monoclinic Hf2SnGeTe6 (space group Cm, monoclinic)
functional: r²SCAN+rVV10
theoretical E_g^dir: 0.28 eV

C2HN3 (space group Cc)
functional: HSE06 hybrid DFT
theoretical E_g^dir: 5.38 eV